{"compound": "Si (001) (2×1 phase, H-capped elsewhere)", "system": "band of the Si-H stretch of SiH bonded to Ge and two Si (one mode per cell) at the reacting site after the step GeH4(g) → GeH3* + H* (at the two atoms of one dimer (bare Si and bare Ge)), 2.4 nm² per periodic cell", "method": "r2SCAN+rVV10", "remark": "the product may have lower forms", "mean length of the bonds involved in the stretch [Å]": 1.492, "Cartesian spring constant between the bonded atoms along the internuclear axis [eV/Å²]": 16.1}
{"compound": "SiO2 (amorphous, surface OH: 4.1 nm⁻²)", "system": "band of the antisymmetric Si-O stretch of O bonded to two Si (the higher in wavenumber of 2 such; one mode per cell) at the reacting site after the step O-H* + O-SiH3* → (O)2SiH2* + H2 (earlier: SiH3(NiPr2) binds at O-H and loses NiPr2 as HNiPr2), 1.5 nm² per periodic cell", "method": "rev-vdW-DF2", "remark": "one small patch, and a learned potential made the glass; the product may have lower forms", "mean length of the bonds involved in the stretch [Å]": 1.642}
{"compound": "β-Si3N4(0001) with 6.0 NH2 and 6.0 NH per nm²", "system": "band of the antisymmetric N-H stretch of weakly hydrogen-bonded NH2 bonded to Si (the lower in wavenumber of 2 such; one mode per cell) at the reacting site after the step Mo(CO)6 → Mo(CO)5* + CO, 1.5 nm² cell", "method": "r2SCAN+rVV10", "remark": "the product may have lower forms", "mean length of the bonds involved in the stretch [Å]": 1.011, "Cartesian spring constant between the bonded atoms along the internuclear axis [eV/Å²]": 41.8, "H···N hydrogen-bond length [Å]": 2.23}